When an ordered monolayer of the phosphonic acid C12H11O3P (R-PO(OH)2 → RPO3H* + ½ H2, R = biphenyl-4-yl) on bare Ni(111) (3.21 molecules per nm², 1 per cell) is calculated with BEEF-vdW on rev-vdW-DF2 geometries (remark: not checked against measurements), the reaction energy per molecule relative to the uncoated surface and gas-phase molecules (negative = favorable) is -1.52 eV and the WF of the uncoated surface is 5.28 eV.
We ran optB88-vdW on rev-vdW-DF2 geometries on an ordered monolayer of the thiol C6H5F9S (R-SH → RS* + ½ H2, R = 1H,1H,2H,2H-perfluorohexyl) on pristine (111) facet of Pt (Γ = 3.75 molecules nm⁻², 1/cell) (remark: not checked against measurements) and found that its reaction energy per molecule relative to the uncoated surface and gas-phase molecules (negative = favorable) is -2.21 eV.
We ran rev-vdW-DF2 on an ordered monolayer of the alkyne C20H38 (R-C≡CH → RCC* + ½ H2, R = octadecyl) on unmodified RuAl (110) surface (Γ = 3.19 molecules nm⁻², 2/cell) (remark: not checked against measurements; r2SCAN+rVV10's magnetism here may be an artefact) and found that its reaction energy per molecule relative to the uncoated surface and gas-phase molecules (negative = favorable) is -3.59 eV, its areal reaction energy ΔE/A (uncoated surface and gas as reference, ΔE < 0 favorable) is -11.5 eV/nm² and its WF of the uncoated surface is 4.97 eV.
We ran rev-vdW-DF2 on an ordered monolayer of the silanetriol C2H8O3Si (O-H* + R-Si(OH)3 → O-Si(OH)2R* + H2O, R = ethyl) on fully OH-capped 4H-SiC(0001) surface, one OH per topmost Si (Γ = 4.88 molecules nm⁻², 2/cell) (remark: not checked against measurements; on the hexagonally stacked one of this polytype's two terraces; the silanes aren't cross-linked) and found that its reaction energy per molecule relative to the uncoated surface and gas-phase molecules (negative = favorable) is -0.01 eV and its areal reaction energy ΔE/A (uncoated surface and gas as reference, ΔE < 0 favorable) is 0.0 eV/nm².
When an ordered monolayer of the carboxylic acid C12H22O2 (R-COOH → RCOO* + H*, R = undec-10-enyl, H* on a surface anion) on clean rutile SnO$_2$ (110) surface (Γ = 4.66 molecules nm⁻², 2/cell) is calculated with r2SCAN+rVV10 on rev-vdW-DF2 geometries (remark: not checked against measurements; sensitive to the slab's thickness; not every molecule is bonded to the surface; protons moved, so the layer isn't quite the equation's product), the reaction energy per molecule relative to the uncoated surface and gas-phase molecules (negative = favorable) is -2.86 eV.
When an ordered monolayer of the carboxylic acid C9H18O2 (R-COOH → RCOO* + H*, R = octyl, H* on a surface anion) on bare hexagonal La$_2$O$_3$(0001) (Γ = 4.99 molecules nm⁻², 2/cell) is calculated with BEEF-vdW on rev-vdW-DF2 geometries (remark: not checked against measurements; includes a rearrangement of the surface), the reaction energy per molecule relative to the uncoated surface and gas-phase molecules (negative = favorable) is -1.61 eV.
When an ordered monolayer of the thiol C11H22S (R-SH → RS* + ½ H2, R = undec-10-enyl) on bare TiN(100) (3.2 molecules per nm², 2 per cell) is calculated with r2SCAN+rVV10 on rev-vdW-DF2 geometries (remark: not checked against measurements), the reaction energy per molecule relative to the uncoated surface and gas-phase molecules (negative = favorable) is -2.18 eV and the WF of the uncoated surface is 2.79 eV.
When an ordered monolayer of the amine C8H19N (R-NH2 → RNH2*, R = octyl) on bare Al(111) (4.84 molecules per nm², 1 per cell) is calculated with optB88-vdW on rev-vdW-DF2 geometries (remark: not checked against measurements; a thicker slab binds a little more weakly), the reaction energy per molecule relative to the uncoated surface and gas-phase molecules (negative = favorable) is -1.47 eV.